Task: estimate the r2SCAN+D3(BJ) result for the (11-20) surface of AlBAsSb (R3m) (3.9 Å film).
Answer: conduction band minimum below the vacuum level 4.0 eV

Q: What does LDA give for a freestanding sheet of CaAsTe3 (R-3, no. 148) (1-layer-thick film)?
A: The IP is 5.8 eV.

Q: What does PET-OMat-S+D3(BJ) (machine-learned potential) give for Te-site Br (BrTe) in a sheet of indium(II) telluride (site fraction 1/18)?
A: The ΔE_sub is -0.7 eV.

Q: What does LDA give for a neutral missing Te atom (VTe) (site 1 of 6) in a sheet of Bi3SbTe6 (20-atom simulation cell) (remark: doubtful)?
A: The conduction band minimum below the vacuum level is 4.7 eV.

Q: What does PBE+D3(BJ) give for the (100) surface of Ga3N2As (I-4m2) (5.3 Å film)?
A: The vacuum work function is 4.2 eV.

Q: What does PBEsol give for S-site As (AsS) (7-fold site) in dicesium trisulfide (Cmc2_1, no. 36) (doped with 8.33% arsenic)?
A: The unit-cell parameter a is 7.628 Å, the lattice parameter b is 11.09 Å, the c-axis length is 8.000 Å, the mean nearest-neighbor distance dNN of the dopant site is 2.187 Å and the change in cell volume per atom is 2.651 %.

Q: What does PBEsol give for ZrTi3S5O3 (Amm2, no. 38) (remark: doubtful: the cell and its end members may not have kept one structure)?
A: The alloy formation enthalpy from the Cmmm parent compounds ZrTi3O8 and ZrTi3S8 is 122.3 meV atom⁻¹.

Task: estimate the r2SCAN+rVV10+SOC result for N-site Cl (ClN) (next to 6 Ti) in HfTi2N3 (P-3m1, no. 164) (site fraction 1/12).
Answer: ΔE_sub 3.4 eV

Q: What does PBE give for the Nb3VC2 (11-20) surface (P3m1, no. 156) (9.3 Å thick)?
A: The specific surface energy is 2.9 J m⁻².

Task: estimate the WC result for a neutral missing Y atom (VY) (site 1 of 2) in cubic yttrium(III) oxide (40-atom simulation cell, Y-rich chemical potentials) (remark: doubtful: it includes the strain energy of another functional's geometry).
Answer: E_form 14.4 eV

Task: estimate the PBE result for CuAu-I ordered In0.5Ga0.5As (ε_biaxial = +1.5%, strain plane (001)).
Answer: unit-cell parameter a 4.277 Å and c-axis length 5.904 Å

Task: estimate the PBEsol result for Al-site Zn (ZnAl) (next to 6 Al, 1 Cu and 4 Pt) in PtCuAl3 (P-3m1, no. 164) (site fraction 1/18) (remark: doubtful: it includes the strain energy of another functional's geometry).
Answer: ΔE_sub 0.4 eV